DFT results

formula, space group, system, functional, remark, interaction energy of the pair (negative for attraction) [eV]
monoclinic Y3Ta6ON11, Cm, middle pair, PET-OMAD-S (machine-learned potential), -, -0.094
Mg6FePd5In2, P1, close pair, r2SCAN+rVV10, doubtful: it includes the strain energy of another functional's geometry, -0.170
orthorhombic Au8Cu7Mo intermetallic, Fmmm, close pair, GAM, doubtful: it includes the strain energy of another functional's geometry, -1.316
monoclinic Hg7ZnAsTe7, Cm, far pair, HSE06, doubtful: it includes the strain energy of another functional's geometry, -0.042
Zr9Si15Ge2C22, Cm, far pair, SCAN+rVV10, doubtful: it includes the strain energy of another functional's geometry, -1.089
triclinic Cs3Ca3SeI8, P1, middle pair, r²SCAN, doubtful: the reference from which the result counts may be unsound, -1.027
triclinic Ta7Nb7V7C12P2, P1, middle pair, PBEsol, doubtful: the reference from which the result counts may be unsound, -0.023
Zn2Pt16Si9, P1, far pair, PBEsol, "doubtful: the cells may differ in a second way, such as a distortion that only some of them made, so their differences needn't come from the stated change", 0.401
orthorhombic Au16Al7Ge (gold aluminum germanide), Fmmm, close pair, PBEsol, "doubtful: the cells may differ in a second way, such as a distortion that only some of them made, so their differences needn't come from the stated change", -0.095
monoclinic Au6Ag15Zn10Ni2 intermetallic, Cm, close pair, PBEsol, doubtful, 0.208
orthorhombic Y2Pd6PS7, I222, middle pair, OFR2, doubtful: it includes the strain energy of another functional's geometry, 0.086
triclinic Mg3Ti5BiO15 (magnesium titanium bismuth oxide), P1, middle pair, OFR2, doubtful: it includes the strain energy of another functional's geometry, -0.199
Nb5PdSe8, Pm, middle pair, PET-OMat-S (machine-learned potential), -, 0.054
orthorhombic Hf9BiSi5 (hafnium bismuth silicide), Amm2, middle pair, PET-OMat-S (machine-learned potential), -, -0.350
triclinic Pb6SbSnS8, P1, middle pair, WC, doubtful: it includes the strain energy of another functional's geometry, -0.021
monoclinic CdAg5Al10 intermetallic, Cm, close pair, r²SCAN, "doubtful: the cells may differ in a second way, such as a distortion that only some of them made, so their differences needn't come from the stated change", -0.147
Ti6RuSi11, P1, middle pair, MS-PBEl, doubtful: it includes the strain energy of another functional's geometry, -0.545
HfTi7Zn4N4, P-3m1, middle pair, PET-MAD-S 1.6 (machine-learned potential), -, 0.015
monoclinic Ba9LaAu4Bi2 intermetallic, C2/m, far pair, r²SCAN, doubtful, -0.082
triclinic Mg4Sc4Sn4PN11, P1, middle pair, HSE06, doubtful: the reference from which the result counts may be unsound, -0.206
triclinic Li3Tl12S2F13, P1, far pair, PBEsol+D3(BJ), doubtful: it includes the strain energy of another functional's geometry, -2.151
triclinic GaSn7Si6Ge10, P1, far pair, AM05, doubtful: it includes the strain energy of another functional's geometry, 0.103
trigonal Ca3Mg3Pd5AuGa6, P31m, middle pair, r2SCAN+SOC, doubtful: it includes the strain energy of another functional's geometry, 0.058
Hf3Ti3TeS5Se6, P31m, close pair, SevenNet-0 (machine-learned potential), doubtful: it includes the strain energy of another functional's geometry, 0.124
Hf9Zr3N5F, Cm, middle pair, optB88-vdW, doubtful: it includes the strain energy of another functional's geometry, 0.061
Ba4Sr2O5N, C2, close pair, PBEsol, "doubtful: the cell, or its vacuum, may be too small for this result", -0.196
triclinic CdMo11Ir4 intermetallic, P1, middle pair, PET-OMat-S (machine-learned potential), -, 0.116
Be8PO7, Cc, middle pair, PBEsol+SOC, doubtful: it includes the strain energy of another functional's geometry, -1.251
In4S5Br, -, "sheet, close pair", TM, doubtful: it includes the strain energy of another functional's geometry, -0.289
triclinic Sr6Au9Ag3Al10Cd2, P1, middle pair, r2SCAN+SOC, doubtful: it includes the strain energy of another functional's geometry, 0.107
monoclinic Y8SbB18, C2/c, far pair, PBEsol, doubtful, 0.309
Rh6Bi3Te8Se, P1, middle pair, HSE06, doubtful: it includes the strain energy of another functional's geometry, 0.081